Calculated properties

| compound | symmetry | case | method | remark | result |
|---|---|---|---|---|---|
| ferroelectric orthorhombic HfO2 | - | substitutional Mg on the Hf site, charge -1, spin 1/2, about C1 symmetry, nucleus: O with 1 Mg at 2.11 Å and 2 Hf at 2.24 to 2.26 Å, with the most spin | r2SCAN on HSE06 geometries | this charge is never the stable one; the electron may be partly the host's own | ¹⁷O nuclear quadrupole coupling e²Qq/h -13.0 MHz; atomic spin population (Voronoi partitioning) 0.768 electrons |
| dissociation of adsorbed Ru(CH2CHCHCH2)(CO)3 into adsorbed Ru(CH2CHCHCH)(CO)3 and H on CO-precovered Ru(0001) (7.5 CO per nm²) | - | cell cross-section 1.59 nm^2 | harmonic transition-state theory on r2SCAN+rVV10//rev-vdW-DF2 | the same calculation in rev-vdW-DF2 missed its lab check on clean surfaces' barriers; may be too fast, as any rise to the separated fragments isn't counted | log10 of the forward rate constant in s⁻¹ at 200 °C 5.4; log10 of the forward rate constant in s⁻¹ at 300 °C 6.9; log10 of the forward rate constant in s⁻¹ at 400 °C 7.9; log₁₀ of the reaction probability per gas-surface collision at 300 °C, without blocking by the layer 0.0 |
| HfO2 in the monoclinic P21/c phase, anion-doped with S on 3.12% of anion sites | - | variable-cell relaxation to zero stress, Hf32O62S2 supercell | r2SCAN+rVV10 | - | Bader charge of Hf (average) 2.71 e; Bader charge of O (average) -1.36 e; Bader charge of S (average) -1.16 e |
| Ti60Al15N25 in the amorphous state | - | simulated melt quench, clamped nuclei | r2SCAN + Kubo-Greenwood on PBEsol geometries | this method missed its lab check on glasses; a learned potential made the glass | zero-temperature resistivity 223 μΩ-cm |
| ZrCl4 adsorbed on GaAs(100)-(2×2), ending in As dimers with one H each | - | molecular adsorption, coverage 0.78 nm⁻² | r2SCAN+rVV10 | - | energy cost of deforming the surface to its adsorbed geometry 0.17 eV; molecular deformation energy on adsorption 0.79 eV; interaction energy between the deformed adsorbate and the deformed surface -1.89 eV; change in nonlocal dispersion energy on adsorption -0.45 eV; ΔZPE_ads 0.01 eV; top harmonic vibrational wavenumber of the adsorbate 405 cm-1 |
| alpha-Al2O3 | No. 167 | interstitial Ag atom, charge +2, spin 1/2, about Ci symmetry, nucleus: Al with 6 O at 1.82 to 1.99 Å, 3.71 Å from the atom with the most spin, mean of 2 alike | PBEsol on HSE06 geometries | - | e²qQ/h of ²⁷Al -2.88 MHz; atomic spin population (Voronoi partitioning) 0.003 electrons |
| (101) surface of α-cristobalite SiO2 with a single-silanol density of 4.9 nm⁻² | - | Sb atom (in C2H6O2Sb; bonded to 2 O, and to O of the surface) of the adsorbed product of the step O-Sb(OEt)2* + H2O → O-Sb(OH)(OEt)* + EtOH (earlier: Sb(OEt)3 binds at O-H and loses OEt as EtOH), adsorbed at an areal density of 0.61/nm² | r2SCAN on r2SCAN+rVV10 geometries | the product may have lower forms | Sb Bader charge (ground state) 1.93 e |
| anatase TiO2 | I41/amd | vanadium (V, which isn't a vacancy) on Ti's site, charge -1, spin 1, about C2v symmetry, nucleus: Ti with 6 O at 1.88 to 1.99 Å, 3.75 Å from the atom with the most spin, mean of 2 alike | r2SCAN on HSE06 geometries | not checked against measurements | ⁴⁷Ti QCC -9.15 MHz |
| product complex for the gas-phase protonolysis reaction RuHCl3 + H2 → RuH2Cl2 + HCl | - | spin singlet | r2SCAN-D4//ωB97X-D3(BJ) | not checked against measurements; a ground state's spin is unsure | H_rel (298 K, separated reactants as zero) 46.8 kJ mol⁻¹ |
| HfCp2Cl2 adsorbed on bare RuO2(110) | - | molecular adsorption, coverage 0.85 nm⁻² | r2SCAN+rVV10 | partly dissociated, with a bond stretched by over 18%; the slab's magnetism is unchecked; the slab's magnetism is probably much exaggerated; at best metastable, as a reacted form is lower in r2SCAN+rVV10 | Bader charge on the adsorbate (net, positive for electron loss) 1.06 e; adsorption-induced work function change -1.28 eV; adsorbate magnetic moment, Hirshfeld spin analysis, magnitude 0.07 μ_B |
| bare tetragonal SrTiO3(001), SrO-ended | - | ordered monolayer of the carboxylic acid C19H38O2 (R-COOH → RCOO* + H*, R = octadecyl, H* on a surface anion), 4.95 molecules per nm², 3 per cell | rev-vdW-DF2 | - | n(gauche) for the tail bonds 0 per cell; average number of bonds formed with the substrate 3 per molecule; avg. bond length, adsorbate O to substrate Sr 2.61 Å |
| amorphous 5:1:6 indium-gallium-zinc oxide | - | Zn atom (bonded to 5 O at 2.05 to 2.35 Å), melt-quench model no. 7, without defects | r2SCAN with semicore states | such values missed their lab check; a learned potential made the glass | ⁶⁷Zn quadrupolar coupling constant C_Q -7.4 MHz |
| intact Si–O bond close to the interface of SiO2 on Si0.5Ge0.5(001) strained to the Si lattice | - | 0.6 Å into the Si0.5Ge0.5 from interface 1, total charge 0, reaction: Si-O + NH3 → Si-NH2 + H-O | HISS | one path at one site in one model; the bonds that change differ from those named; not checked against measurements | forward reaction barrier 1.76 eV; reverse energy barrier 0.32 eV; energy of the final state relative to the initial state 1.44 eV |
| Ti interstitial in a-In2O3 | - | electron chemical potential at midgap | PBEsol on r2SCAN geometries | not checked against measurements; a learned potential made the glass; the cell was lower at charge +3, which isn't counted | q of the most stable charge state 4 e |
| periclase (MgO) | - | substitutional vanadium on the Mg site, charge 0, spin 3/2, about Oh symmetry, nucleus: O with 5 Mg at 2.08 to 2.11 Å and 1 V at 2.14 Å, 2.14 Å from the atom with the most spin, mean of 6 alike | HSE06 hybrid DFT | - | p-projected spin magnetization within the atom's PAW sphere 0.010 electrons |
| amorphous In-Ga-Zn oxide (In:Ga:Zn = 10:1:1) | - | O atom (bonded to 3 In and 1 Zn; 3.85 Å from the defect) at an O vacancy holding one H (charge +1; as H on metal; the missing O was bonded to 2 Ga and 1 Zn; nearest metals Ga at 1.8 Å, Zn at 1.9 Å, Ga at 2.8 Å, Ga at 3.2 Å and In at 3.5 Å) | HSE06 on r2SCAN geometries | such values missed their lab check; a learned potential made the glass | C_Q(¹⁷O) 2.87 MHz |
| diamond cubic Si | No. 227 | substitutional Bi impurity paired with a native Si interstitial, total magnetic moment 1 μB for q = 0 and 0 μB for q = -1 | r2SCAN meta-GGA | it has rearranged away from the named sites; such values missed their lab check | photoluminescence linewidth at 0 K for recombination of a conduction-band electron with the defect in charge state 0 0.05 eV; emission bandwidth at 0 K for hole capture by a center of charge -1 0.06 eV |
| sublimation 1/3 Cu3(C9H15N2)3(s) → CuC9H15N2(g) (C9H15N2 has SMILES CC(C)c1cc(C(C)C)[n-]n1) | - | P21/c molecular crystal with 4 formula units in the primitive unit cell | r2SCAN-D4//rev-vdW-DF2 | the same calculation in rev-vdW-DF2 missed its lab check on differences between like compounds | static energy of sublimation ΔE_sub, phonons and molecular vibrations excluded 367.7 kJ mol⁻¹; ΔH_sub(298 K) estimated as ΔE_static − 2RT 362.8 kJ mol⁻¹ |
| the aqueous equilibrium [Ga(C3H4N2)2(H2O)4]³⁺ ⇌ [Ga(C3H4N2)2(OH)(H2O)3]²⁺ + H⁺ | - | ligand, in any protonation state: imidazole | PBE0-D3(BJ)/SMD//B3LYP-D4 with no outer waters and a literature proton hydration energy | the same calculation in ωB97M-V/SMD missed its lab check; the method's mean absolute error on like measurements is 4.1 log units | acid dissociation constant (pKa) at 25 °C -0.7 |
| aqueous cleavage of the Si-O bond of Si(CH3)2-O in the ring Si(CH3)2O(SiH2O)2 (a cluster model of a low-k organosilicate) by H3PO4 | - | 3 additional explicit water molecules, 1 M etchant, direct pathway without adduct formation | ωB97M-V/SMD//B3LYP-D4 | this method missed its lab check | relative Gibbs energy of the pre-reactive complex (25 °C, separated reactants as zero) 29.6 kJ mol⁻¹; ΔGTS vs. isolated reactants (Si–O formation + Si–O scission + 3 H transfers, T = 25 °C) 98.5 kJ mol⁻¹; ΔG(separated reactants → product complex) at 25 °C 7.5 kJ mol⁻¹ |
| amorphous In-Ga-Zn oxide (In:Ga:Zn = 5:1:3) | - | Zn atom (neighbours O at 1.90, 1.91, 2.02 and 2.04 Å; nearest metal Zn at 2.86 Å; 2.56 Å from the defect) at interstitial H (charge +1; as a hydroxyl; nearest metals Zn at 2.3 Å, Zn at 2.4 Å, Zn at 2.6 Å, In at 2.8 Å and Zn at 3.0 Å) | r2SCAN meta-GGA | not checked against measurements; a learned potential made the glass; without the cell's charged background, about 0.2 eV higher per unit of positive charge; with the core hole its sign may differ | initial-state Zn 1s binding energy relative to the average for zinc in the defect-free film 0.14 eV; initial-state Zn 1s core-level binding energy shift relative to the same atom in the defect-free structure 0.39 eV |
| Mo(110)/amorphous Al2O3/Mo(110) with an excess of 6.2 O atoms nm⁻² | - | interstitial H (3.3 Å into the electrode from the electrode's outer plane; nearest its centre are H at 0.0 Å, Mo at 1.9 Å and Mo at 1.9 Å) in a stack | PBEsol on r2SCAN geometries | atoms' shifts narrowly missed their lab check; one small model of the interface; the stack has a lower, rebuilt form | defect-induced Mo 3d BE shift without final-state effects (mean of 2 atoms 1.9 Å from the defect center, lower signed value of the 2 site types there) -0.01 eV; defect-induced initial-state Mo 3d binding-energy shift averaged over 2 atoms 1.9 Å from the defect center (higher-valued of 2 site types at that distance) 0.02 eV; mean initial-state Mo 3d core-level shift (CLS) in binding energy due to the defect for 2 atoms at 2.7 Å from its centre 0.01 eV; initial-state Mo 3d binding energy shift due to the defect, for a single atom 3.0 Å from the defect centre 0.02 eV; initial-state Mo 3d binding energy shift due to the defect, for a single atom 3.1 Å from the defect centre 0.03 eV; mean initial-state Mo 3d core-level shift (CLS) in binding energy due to the defect for 2 atoms at 3.5 Å from its centre 0.01 eV |
| bare θ-TaN(0001), ending in Ta | - | O atom (in CH2O; bonded to H and C, and to Ta of the surface) of reacted HCOOH (split into CH2O (on Ta) and O (on Ta)), coverage 1.12 per nm² | RPBE ΔSCF on r2SCAN+rVV10 geometries | its lab check passed, but had no case like this; the surface is metastable, as it has a lower form; other products may be lower | binding energy of the O 1s photoemission line (zero at the Fermi level, calibrated using one measured line) 532.68 eV |
| Ir(C2H4)2 adsorbate on Ir(100) | - | - | rev-vdW-DF2 | this method missed its lab check; a bond is so stretched that an adsorbate may be little more than its pieces | reaction energy of formation from solid iridium, gaseous CH4 and gaseous H2 2.18 eV |
| Si0.5Ge0.5(100)(2×1) surface with one chlorine atom bonded to each end of every dimer | - | Si atom (in C6H16NSi; bonded to 2 H and N, and to Cl of the surface) of reacted SiH3(NiPr2) (split into C6H16ClNSi (with Cl from the slab, with no bond to the surface) and H (on Ge)), adsorbed at an areal density of 0.82/nm² | PBEsol ΔSCF on r2SCAN+rVV10 geometries | its lab check passed, but had no case like this; one random arrangement of the alloy; other products may be lower | Si 2p3/2 core-level binding energy (CLBE, from the surface's pre-adsorption vacuum level, aligned to one measured peak) 106.26 eV; ΔBE(Si 2p3/2) vs. the substrate peak 0.89 eV |
| Cu diffusion along the coincidence interface of Ru(0001) with bcc Ta(110) | - | matched at 6:5 surface cells, rotated by 19.5°, Ta strained by 0.2% and -1.8% | GGA-PBEsol | the same calculation in r2SCAN missed its lab check; an idealized interface; metastable, as the host can rebuild around the defect | energy of substitutional Cu paired with an Ru-site vacancy, relative to the lowest-energy Cu state there 1.96 eV; E(Cu interstitial or interstitialcy) − E(most stable Cu state there) 2.71 eV |
| NH-terminated TiN(111) (1 ML of NH on the sites of the next N layer) | - | Cl atom (in BCl2; bonded to B; accepting 2 H bonds from N; one of 2 alike) of the adsorbed product of the step N-H* + BCl3 → N-BCl2* + HCl, adsorbed at an areal density of 1.08/nm² | RPBE ΔSCF on r2SCAN+rVV10 geometries | its lab check passed, but had no case like this; an idealized termination; the product may have lower forms; the hole is probably overscreened in this small cell | binding energy of the Cl 2p3/2 photoemission line (zero at the Fermi level, calibrated using one measured line) 200.16 eV |
| B2Zr | No. 191 | diffusion of interstitial Rh | RPBE on r2SCAN geometries | not checked against measurements; may not be converged with the cell's size | solution energy at the highest saddle point, relative to bulk Rh 10.14 eV |
| amorphous indium-gallium oxide (2:1 In:Ga) | - | O atom (bonded to 2 In and 1 Ga; 3.61 Å from the defect) at an O vacancy with one H 4.4 Å away (charge +1; as H on metal; the missing O was bonded to 1 In and 2 Ga; the metals nearest to the vacant site are Ga at 2.1 Å, Ga at 2.5 Å, In at 2.7 Å, In at 3.1 Å and Ga at 3.2 Å) | r2SCAN meta-GGA | such values missed their lab check; a learned potential made the glass | C_Q(¹⁷O) 5.93 MHz; quadrupole asymmetry parameter η 0.19 |
| bare RuAl(110) surface | - | surface Ru atom (bonded to 6 Al and 4 Ru, and to C and Co of the adsorbate; level with the adsorbate-free surface's top heavy atom) beside intact adsorbed dicobalt hexacarbonyl tert-butylacetylene, adsorbed at an areal density of 1.00/nm² | r2SCAN+rVV10 | partly dissociated, with a bond stretched by over 18%; at best metastable, as a reacted form is lower | smallest bonded Ru–Al distance 2.51 Å; longest Ru–Al bond length 2.65 Å; d_min(Ru–Ru) 2.90 Å; d_max(Ru–Ru) 3.03 Å; Ru–C bond length to the adsorbate 1.98 Å; Ru–Co bond length to the adsorbate 2.53 Å |
| h-BN | - | substitutional Si on the B site, at the measured lattice, charge 0, spin 1/2, about C3v symmetry, nucleus: B with 3 N at 1.43 to 1.46 Å, 2.63 Å from the atom with the most spin, mean of 6 alike | PBEsol on HSE06 geometries | - | isotropic ¹¹B hyperfine coupling constant -1.32 MHz; b(¹¹B) (A∥ = a + 2b) -0.75 MHz; nuclear quadrupole coupling constant of ¹¹B 3.40 MHz; atomic spin population (Voronoi partitioning) 0.010 electrons |
| interstitial H near the interface of nitrided SiO2 on Si0.75Ge0.25(110) strained to Si | - | 9.5 Å deep in Si0.75Ge0.25 from interface 1, bonded to 2 Si in the +1 charge state and to 1 Si in the -1 state | HSE06 hybrid DFT | one site in one model; this method missed its lab check | energy of the +1/-1 transition level relative to the valence-band edge of Si0.75Ge0.25 0.50 eV; trap level (+1/-1) below EC of Si0.75Ge0.25 0.40 eV; thermodynamic transition level ε(+1/-1) relative to the valence band maximum of amorphous SiO2 4.26 eV; CTL (+1/-1) depth below the a-SiO2 CBM 3.21 eV |